[DFT-r2SCAN] α-Al2O3 (space group R-3c), C substitutional on O, charge +2, atom: Al with 5 O at 1.78 to 2.01 Å and 1 C at 2.06 Å, 2.0 Å from the defect: Bader charge of Al (ground state) = 2.48 e, change in the Bader charge of Al (from the perfect crystal) = -0.03 e
[rev-vdW-DF2//r2SCAN+rVV10] (0001) surface of GaN, three quarters of its topmost gallium atoms capped by NH2 and the remainder by NH3, after exchanging 1.0 NH2 per square nanometer for fluorine, reaction NH2(surface) + HF(g) → F(surface) + NH3(g), 1.05 nm² slab cell (remark: not checked against measurements; the polar slab has an unscreened field): mean reaction energy (from zero up to this coverage) = -1.25 eV
[DFT-HSE06] oxygen-vacancy–hydrogen complex near the interface of an amorphous Al2O3 film on amorphous InGaZn4O7, depth in a-Al2O3 = 0.4 Å, relative to interface 2 (remark: one site in one model; a nearby site is lower; a lower state of another sort isn't counted; includes a wider rearrangement of the stack; an unsure charge correction; a lower structure may be missing; the passivant doesn't stay bonded at the defect; not checked against measurements): binding energy (positive if bound) relative to a free H atom (Fermi level at the VBM of amorphous InGaZn4O7) = 6.45 eV, binding energy (positive if bound) relative to a free H atom (Fermi level at mid-gap of amorphous InGaZn4O7) = 5.21 eV, binding energy (positive if bound) relative to a free H atom (Fermi level at the CBM of amorphous InGaZn4O7) = 3.98 eV
[rev-vdW-DF2//r2SCAN+rVV10] Ge(110) surface with each topmost Ge atom bonded to one H atom, etch step (*Ge)(*GeH)2GeH + HF(g) + HF(g) → (*Ge)(*GeH)2GeF + HF(g) + H2(g) (HF replacing H, with a second HF as the proton's relay), A_cell = 1.36 nm² (remark: r2SCAN+rVV10 missed its lab check on barriers): activation barrier (from the adsorbed state) = 1.07 eV, transition-state energy (relative to the separated reactants) = 0.59 eV, reverse barrier (from the adsorbed products) = 1.51 eV
[DFT-PBEsol] N_i in an m-HfO2(001) stack with TiN(111) electrodes on both sides, N = 6.3×10¹³ cm⁻², 1.4 Å from the electrode's outermost plane at interface 1 (remark: one site in one model; not checked against measurements): formation energy at the electrode's Fermi level (against N2 molecules) = -3.08 eV
[DFT-r2SCAN] extra Mo atom in fluorosilicate glass (SiOF) with 7% F, charge state +3, ground-state site in each structural model, averaged over models (remark: the glass is a bond-switching model): Bader charge of Mo = 2.02 e, net spin moment = 3 μB
[transition-state theory on r2SCAN+rVV10] bare Mo(110), MoCl5 adsorbed on a full inhibitor layer of acetone (bound by acetone → C3H5O* + ½ H2; 4.6 per nm²), 1.54 nm² cell (remark: not checked against measurements; each molecule is taken to wait as the bound ion; the adsorbed precursor is ionized, so this holds only at about one per cell; with estimated vibrations): Arrhenius activation energy of molecular desorption (400 °C) = 1.74 eV, log10 of the prefactor of molecular desorption in s⁻¹ (400 °C) = 16.8, log10 of the rate constant of molecular desorption in s⁻¹ (250 °C) = 0.1, log10 of the rate constant of molecular desorption in s⁻¹ (400 °C) = 3.8, log10 of the rate constant of molecular desorption in s⁻¹ (550 °C) = 6.2
[PBE0-D3(BJ)/SMD//B3LYP-D4 with 12 explicit outer waters] acid–base equilibrium [In(C2H3N3)(H2O)5]³⁺ ⇌ H⁺ + [In(C2H3N3)(OH)(H2O)4]²⁺ in aqueous medium, ligand, in any protonation state: 1,2,4-triazole (remark: the same calculation in ωB97M-V/SMD missed its lab check; the method's mean absolute error on like measurements is 2.2 log units; a structure keeps a stray imaginary mode): pKa at 25 °C = 3.7
[PBEsol on rescaled r2SCAN geometries] Cu (space group Fm-3m), brittle cleavage along a (111) sheet of Pb solutes occupying Cu lattice sites, 4.52 Pb atoms/nm² (1 per 4 primitive surface cells), charge-neutral supercell, cleaved between atomic layers 2.06 Å apart (remark: not checked against measurements): change in the rigid work of separation per Pb atom (from the pure crystal's) = -1.52 eV, peak traction (in rigid separation, estimated at r2SCAN's peak opening) = 16.2 GPa, relative change in the peak traction (from the pure crystal's, estimated at r2SCAN's peak opening) = -31.7 %
[r2SCAN-D4//PBE0-D3(BJ)] gas-phase reaction Al(CH3)F2 → AlF + CH3F (remark: the same calculation in ωB97M-V missed its lab check on main-group barriers; the program warned about an electronic state): activation enthalpy at 298 K (one step) = 420.4 kJ/mol
[ωB97X-D3(BJ)] gaseous FeH2(CO)⁻, quartet, anion of: carbonyldihydridoiron: Hirshfeld charge on the Fe atom = -0.12 e, Hirshfeld charge on each H atom = -0.27 e, Hirshfeld charge on the carbonyl ligand = -0.33 e, Hirshfeld spin population on the Fe atom = 3.22, Hirshfeld spin population on each H atom = 0.04, Hirshfeld spin population on the carbonyl ligand = -0.29
[HSE06 on r2SCAN geometries] amorphous InGaZnO4, O atom (bonded to 2 In and 1 Ga; 3.53 Å from the defect) at an O vacancy (charge 0; the missing O was bonded to 2 In and 1 Zn; nearest metals In at 1.7 Å, In at 2.0 Å, Zn at 2.6 Å, Ga at 3.4 Å and Ga at 3.7 Å) (remark: such values missed their lab check; a learned potential made the glass): quadrupole coupling C_Q of ¹⁷O = 5.77 MHz